Calculated properties

Calculations on ThHgPo3 (space group Cmcm) with r2SCAN+rVV10 yield a ρ_calc of 10.12 g/cm3, an E_compound − E_competing phases of 43 meV/atom, a cohesive energy per atom of 3.53 eV atom⁻¹ and a total DOS at the Fermi energy of 0.05 per eV per atom.
Calculations on Cs2KAg2Cl5 (space group Immm) with r2SCAN+rVV10 yield a ρ_calc of 3.70 g/cm3, an E_compound − E_competing phases of 31 meV/atom and a cohesive energy per atom of 3.18 eV atom⁻¹.
With r2SCAN+rVV10, we obtain for La6PdI10 (space group P-1) (no spin) a ρ_calc of 5.19 g/cm3, a cohesive energy per atom of 4.12 eV atom⁻¹ and a total DOS at the Fermi energy of 0.088 per eV per atom.
Calculations on NiW2O6 (space group P42/mnm) with r2SCAN yield a ρ_calc of 9.03 g/cm3.
With r2SCAN, we obtain for TaNi4Ir4Si (space group P-4m2) a ρ_calc of 15.95 g/cm3, an E_compound − E_competing phases of 75 meV/atom, a cohesive energy per atom of 6.38 eV atom⁻¹ and a total DOS at the Fermi energy of 0.73 per eV per atom.
With r2SCAN, we obtain for RhHg (space group Pm-3m) a ρ_calc of 15.01 g/cm3, a cohesive energy per atom of 2.81 eV atom⁻¹ and a total DOS at the Fermi energy of 0.854 per eV per atom.
With r2SCAN+rVV10, we obtain for Ra5SnSbI3 (space group Cm) a ρ_calc of 5.91 g/cm3, an E_compound − E_competing phases of 21 meV/atom and a cohesive energy per atom of 3.31 eV atom⁻¹.
With r2SCAN, we obtain for K2NaScP2 (space group Ibam) a ρ_calc of 2.09 g/cm3, an E_compound − E_competing phases of -47 meV/atom and a cohesive energy per atom of 3.16 eV atom⁻¹.
Calculations on PdPtBr8 (space group I-4) with r2SCAN+rVV10 yield a ρ_calc of 5.57 g/cm3, an E_compound − E_competing phases of 4 meV/atom and a cohesive energy per atom of 2.54 eV atom⁻¹.
Calculations on Y3SbSe6 (space group P2_1/m) with r2SCAN+D4 yield a ρ_calc of 4.91 g/cm3 and an E_compound − E_competing phases of 72 meV/atom.
Calculations on LuBiSeS2 (space group R3m) with optB86b-vdW yield a ρ_calc of 6.85 g/cm3 and an E_compound − E_competing phases of 47 meV/atom.
With r2SCAN+rVV10, we obtain for LISe (LiInSe2) (space group R-3m) a ρ_calc of 5.45 g/cm3, an E_compound − E_competing phases of 36 meV/atom and a cohesive energy per atom of 3.41 eV atom⁻¹. Experimentally, LiInSe2 (orthorhombic, Pna21) has a density of 4.47 g/cm³.